Simulation summary

Q: What does r²SCAN give for a (001) film of Pb8Te (about 10 Å thick, with Sr for the outermost Pb)?
A: The work function is 3.4 eV.

Task: estimate the HSE result for the (100) surface of LaRuGe in P4/nmm (8.6 Å film).
Answer: work function 3.3 eV

Task: estimate the PBEsol+D3 result for the neutral Zn vacancy in a sheet of PbZnTe2 (supercell of 36 atoms) (remark: doubtful).
Answer: work function 5.6 eV

Task: estimate the r2SCAN+rVV10 result for the (001) surface plane of Ru3Rh2CoAl6 in Immm, orthorhombic (18.8 Å thin film).
Answer: work function 4.8 eV

Task: estimate the vdW-DF-cx result for the (010) surface plane of Bi3SbTe2 in C2/c, monoclinic (7.0 Å thin film).
Answer: work function 4.3 eV

Task: estimate the GGA-PBEsol result for the (10-10) surface plane of Ta3V3Rh2 in R32, rhombohedral (10.0 Å thin film).
Answer: work function 4.2 eV

Task: estimate the GGA-PBEsol result for the (11-20) surface plane of Zr2PbC in P6_3/mmc, hexagonal (8.4 Å thin film).
Answer: work function 3.5 eV

Q: What does r²SCAN give for the (001) surface plane of CaNiGa2 in Cmcm, orthorhombic (10.3 Å thin film)?
A: The work function is 4.1 eV.

Q: What does GGA-PBEsol give for the (100) surface of Sc5HfN4 in C2/m (6.7 Å film)?
A: The work function is 2.8 eV.

Task: estimate the HSE result for the (10-10) surface of BaPd2Ga in P63/mmc (3.8 Å film).
Answer: work function 2.7 eV

Task: estimate the LDA result for the (100) surface plane of RhNi in I4_1/amd, tetragonal (5.4 Å thin film) (remark: doubtful).
Answer: work function 5.3 eV

Q: What does HSEsol give for a (101) film of CrAl4 (about 12 Å thick ({215} on the underlying tetragonal axes), with Au for the outermost Al) (remark: doubtful)?
A: The work function is 4.6 eV.

Q: What does GGA-PBEsol give for the (001) surface plane of Ca4IrZn in C2/c, monoclinic (8.2 Å thin film)?
A: The work function is 2.9 eV.

Q: What does GGA-PBEsol give for a (001) film of In6GaBi2 (about 8 Å thick (on the ordered crystal's own axes), with Mg for the outermost In)?
A: The work function is 3.6 eV.

Task: estimate the GGA-PBEsol result for the (10-10) surface plane of Sc2Fe3Al in P6_3/mmc, hexagonal (4.3 Å thin film).
Answer: work function 3.3 eV

Task: estimate the r2SCAN+SOC result for the (100) surface of PtIn5 in P21/m (8.3 Å film).
Answer: work function 4.1 eV

Task: estimate the r²SCAN result for the (10-11) surface plane of 4H-silver (11.4 Å thin film).
Answer: work function 4.3 eV
Experimentally, Ag (Fm-3m) has a work function of 4.74 eV.

Task: estimate the r2SCAN+SOC result for the (311) surface plane of fcc iridium (6.9 Å thin film).
Answer: work function 5.3 eV
In the lab, Ir (Fm-3m) shows a work function of 5.67 eV (one particular crystal face).

Q: What does HSE give for the (110) surface of AuCu in Pm-3m (6.5 Å film)?
A: The work function is 4.8 eV.

Q: What does HSE give for a film with its surfaces parallel to the (100) planes of Y2IrSi2 (approximately 13 Å thick, indexed in the ordered unit cell, with Sc on the outermost Y sites)?
A: The work function is 3.9 eV.

Q: What does GGA-PBEsol give for a (11-20) film of RhPd (about 10 Å thick, with Pt for the outermost Pd)?
A: The work function is 5.2 eV.

Q: What does r2SCAN+SOC give for the (010) surface plane of AgGa4Al3 in C2/m, monoclinic (5.8 Å thin film) (remark: doubtful: the cells may differ in a second way, such as a distortion that only some of them made, so their differences needn't come from the stated change)?
A: The work function is 4.3 eV.

Q: What does r²SCAN give for the (10-10) surface plane of YZrP2 in R-3m, rhombohedral (7.7 Å thin film)?
A: The work function is 3.8 eV.

Q: What does LDA give for the (11-20) surface plane of δ-Al3Ni2 (6.0 Å thin film)?
A: The work function is 4.9 eV.